Calculated properties

triclinic C6Nb2Ta3Ti in P1, #1, neutral V_C defect (site 1 of 6), supercell of 24 atoms by r²SCAN → average outward breathing displacement of the defect's nearest neighbours 0.040 Å, maximum atomic displacement in the host lattice 0.052 Å
rhombohedral IKO3 in R3, #146, neutral V_O defect (site 3 of 4), supercell of 40 atoms by r²SCAN → average outward breathing displacement of the defect's nearest neighbours -0.165 Å, maximum atomic displacement in the host lattice 0.421 Å
monoclinic SbSiTe2Y4 in P2/m, #10, neutral V_Te defect (site 1 of 2), supercell of 32 atoms by r²SCAN → average outward breathing displacement of the defect's nearest neighbours -0.048 Å, maximum atomic displacement in the host lattice 0.056 Å
orthorhombic ordered Mg0.5Zn0.5O in Pmc21, #26, neutral V_Mg defect (site 1 of 2), supercell of 32 atoms by r²SCAN → average outward breathing displacement of the defect's nearest neighbours 0.222 Å, maximum atomic displacement in the host lattice 0.317 Å
cubic Ba6S8Zr in Fm-3m, #225, neutral V_Ba defect, supercell of 30 atoms by r²SCAN → average outward breathing displacement of the defect's nearest neighbours 0.114 Å, maximum atomic displacement in the host lattice 0.177 Å
orthorhombic ordered LaAs0.8Sb0.2 in Immm, #71, neutral V_Sb defect, supercell of 50 atoms by r²SCAN → average outward breathing displacement of the defect's nearest neighbours 0.038 Å, maximum atomic displacement in the host lattice 0.074 Å
Pd6AuIn8 in R-3, neutral Au-on-Pd antisite, 30-atom cell by r²SCAN → average outward breathing displacement of the defect's nearest neighbours 0.040 Å, maximum atomic displacement in the host lattice 0.096 Å
orthorhombic Au4Cu3Ni in Pmmm, #47, neutral V_Cu defect (next to 8 Au, 2 Cu and 2 Ni), supercell of 32 atoms by r²SCAN → average outward breathing displacement of the defect's nearest neighbours -0.023 Å, maximum atomic displacement in the host lattice 0.079 Å
rhombohedral ordered InAs0.875Sb0.125 in R3, #146, neutral V_In defect (site 4 of 4), supercell of 32 atoms by r²SCAN → average outward breathing displacement of the defect's nearest neighbours -0.032 Å, maximum atomic displacement in the host lattice 0.479 Å
trigonal HgLaPd in P31m, #157, neutral Hg_Pd defect (next to 6 Hg and 3 La), supercell of 27 atoms by r²SCAN → average outward breathing displacement of the defect's nearest neighbours 0.084 Å, maximum atomic displacement in the host lattice 0.116 Å
Na4MgSi2Se6 in C2, neutral Na vacancy (site 3 of 4), 26-atom cell by r²SCAN → average outward breathing displacement of the defect's nearest neighbours -0.006 Å, maximum atomic displacement in the host lattice 0.162 Å
trigonal MgS4Se2Zn5 in P3m1, #156, neutral Se_S defect (site 1 of 4), supercell of 36 atoms by r²SCAN → average outward breathing displacement of the defect's nearest neighbours 0.090 Å, maximum atomic displacement in the host lattice 0.095 Å
orthorhombic Cr3Ta13 in Amm2, #38, neutral V_Cr defect (14-fold site), supercell of 32 atoms by r²SCAN → average outward breathing displacement of the defect's nearest neighbours 0.009 Å, maximum atomic displacement in the host lattice 0.155 Å
hexagonal BiN2SnTi4 in P-6m2, #187, neutral V_N defect, supercell of 32 atoms by r²SCAN → average outward breathing displacement of the defect's nearest neighbours 0.051 Å, maximum atomic displacement in the host lattice 0.062 Å
TaSn2Pt2Se10 in P-3m1, neutral Sn-on-Pt antisite, 45-atom cell by r2SCAN+D3(BJ) → average outward breathing displacement of the defect's nearest neighbours 0.166 Å, maximum atomic displacement in the host lattice 0.199 Å
Ag2Al in P-62m, neutral Al vacancy (site 2 of 2), 27-atom cell by r²SCAN → average outward breathing displacement of the defect's nearest neighbours -0.028 Å, maximum atomic displacement in the host lattice 0.126 Å